[HSE06 on r2SCAN geometries] amorphous In-Zn oxide (In:Zn = 1:1), Zn atom (bonded to 4 O; 2.46 Å from the defect) at an O vacancy holding two H (charge +2; as one H on metal and a hydroxyl; the missing O was bonded to 2 In and 1 Zn; nearest metals Zn at 1.9 Å, In at 2.0 Å, In at 2.3 Å, In at 3.2 Å and In at 3.4 Å) (remark: such values missed their lab check; a learned potential made the glass): quadrupole coupling C_Q of ⁶⁷Zn = -17.8 MHz
[LAK on r2SCAN geometries] amorphous InGaZnO_x (In/Ga/Zn molar ratio 5/1/3), Zn atom (bonded to 5 O; to 4 O without the defect; 2.41 Å from the defect) at interstitial H (charge -1; as a hydroxyl; nearest metals Zn at 2.4 Å, In at 2.6 Å, In at 2.7 Å, In at 2.7 Å and In at 2.8 Å) (remark: such values missed their lab check; a learned potential made the glass; it may ionize in a larger cell; metals trap two of the electrons, and in HSE06 such forms are almost never as stable as charge +1): quadrupole coupling C_Q of ⁶⁷Zn = 19.4 MHz
[LAK on r2SCAN geometries] amorphous InGaZnO_x (In/Ga/Zn molar ratio 3/1/2), Zn atom (bonded to 4 O at 1.94 to 2.08 Å), defect-free, quenched sample 1 (remark: such values missed their lab check; a learned potential made the glass): quadrupole coupling C_Q of ⁶⁷Zn = 17.6 MHz
[HSE06 on r2SCAN geometries] amorphous InGaZnO4 with a low mass density of 4.75 g cm⁻³, Zn atom (bonded to 4 O at 1.85 to 2.05 Å), defect-free, quenched sample 6 (remark: such values missed their lab check; a learned potential made the glass; the sign means little, as η is near 1): quadrupole coupling C_Q of ⁶⁷Zn = -34.0 MHz
[DFT (r2SCAN)] amorphous InGaZnO_x (In/Ga/Zn molar ratio 2/1/1), Zn atom (bonded to 4 O; 4.00 Å from the defect) at an O vacancy holding one H (charge -1; as H on metal; the missing O was bonded to 2 In and 2 Zn; nearest metals Zn at 1.5 Å, Zn at 2.1 Å, In at 2.5 Å, In at 2.5 Å and In at 2.9 Å) (remark: such values missed their lab check; a learned potential made the glass; it may ionize in a larger cell; metals trap two of the electrons, and in HSE06 such forms are almost never as stable as charge +1; includes a lasting rearrangement of the glass): quadrupole coupling C_Q of ⁶⁷Zn = -17.5 MHz, field-gradient asymmetry η = 0.21
[LAK on r2SCAN geometries] amorphous InGaZnO_x (In/Ga/Zn molar ratio 1/1/2), Zn atom (bonded to 4 O; 2.41 Å from the defect) at an O vacancy (charge 0; the missing O was bonded to 2 Ga and 1 Zn; nearest metals Ga at 1.6 Å, Ga at 1.6 Å, Zn at 2.4 Å, Zn at 3.2 Å and Zn at 3.6 Å) (remark: such values missed their lab check; a learned potential made the glass): quadrupole coupling C_Q of ⁶⁷Zn = 36.0 MHz
[DFT (r2SCAN)] amorphous InGaZnO_x (In/Ga/Zn molar ratio 1/1/4), Zn atom (neighbours O at 1.91, 1.91 and 1.99 Å; nearest metal Zn at 2.91 Å; 3.92 Å from the defect) at an O vacancy (charge +2; the missing O was bonded to 2 In, 1 Ga and 1 Zn; nearest metals In at 1.9 Å, Zn at 2.0 Å, Ga at 2.4 Å, In at 2.6 Å and Zn at 3.2 Å) (remark: such values missed their lab check; a learned potential made the glass): quadrupole coupling C_Q of ⁶⁷Zn = 43.9 MHz, field-gradient asymmetry η = 0.51
[HSE06 on r2SCAN geometries] amorphous gallium zinc oxide with an atomic Ga:Zn ratio of 2:1, Zn atom (bonded to 4 O at 1.99 to 2.04 Å), defect-free, quenched sample 1 (remark: such values missed their lab check; a learned potential made the glass): quadrupole coupling C_Q of ⁶⁷Zn = -9.9 MHz